DFT results

When Cu<sub>2</sub>LaSrSb<sub>2</sub> (space group P-3m1) is calculated with MACE-MPA-0 (machine-learned potential) (remark: without LO-TO splitting), the highest-frequency Γ mode without LO–TO splitting is 169 cm^-1.
When AlGa<sub>2</sub>Y<sub>6</sub> (space group P-62m) is calculated with PBEsol (remark: without LO-TO splitting), the highest-frequency Γ mode without LO–TO splitting is 276 cm^-1.
When Ru<sub>6</sub>Hf<sub>2</sub>C (space group Fm-3m) is calculated with PBEsol (remark: without LO-TO splitting), the highest-frequency Γ mode without LO–TO splitting is 583 cm^-1.
When NiNbHfSi<sub>2</sub> (space group C2/m) is calculated with PBEsol (remark: without LO-TO splitting), the highest-frequency Γ mode without LO–TO splitting is 474 cm^-1.
We ran PET-OMat-S (machine-learned potential) on Sc2RhZn (space group P4/mmm) (remark: without LO-TO splitting) and found that its highest-frequency Γ mode without LO–TO splitting is 274 cm^-1.
We ran PET-MAD-S 1.6 (machine-learned potential) on ordered Sr<sub>0.7</sub>Ca<sub>0.3</sub> (space group P-1) (remark: without LO-TO splitting) and found that its highest-frequency Γ mode without LO–TO splitting is 129 cm^-1.
We ran PET-MAD-S 1.6 (machine-learned potential) on Au<sub>3</sub>Ba<sub>4</sub> (space group P-1) (remark: without LO-TO splitting) and found that its highest-frequency Γ mode without LO–TO splitting is 100 cm^-1.
When Al<sub>2</sub>Pt<sub>2</sub>Ba (space group I4/mmm) is calculated with PBEsol (remark: without LO-TO splitting), the highest-frequency Γ mode without LO–TO splitting is 297 cm^-1.